Within ωB97M-V//ωB97X-D3(BJ), gaseous Ir(chd) (name: (1,3-cyclohexadiene)iridium) is found to have an Ir 6s character of the orbital vacated on vertical ionization of 50 %, a C 2p character of the orbital vacated on vertical ionization of 21 %, an Ir 5d character of the orbital vacated on vertical ionization of 19 %, a proportion of the orbital vacated on vertical ionisation lying outside the occupied shells of the free atoms of 8 % and a r.m.s. radius of the orbital that loses an electron on vertical ionisation of 1.9 Å.